Calculated properties

the hafnium zirconium carbide HfZr2C2 (P3m1) was studied in MS1, where its near-Fermi-level density of states (DOS, window half-width ≈ 0.2 eV) equals 0.234 states/eV per atom.
Sc4BSb2 (I4/mmm) was studied in DFT-r2SCAN, where its mean atomic volume equals 22.0 Å^3/atom.
intermetallic HfPt2Ni (I4/mmm) was studied in DFT-r2SCAN, where its Debye temperature from elastic wave velocities equals 316.2 K.
Cd7ZnSeTe7 (R3m) ((0001)-plane biaxial strain: -1%) was studied in Stillinger-Weber (force field), where its mean atomic volume equals 32.0 Å^3/atom.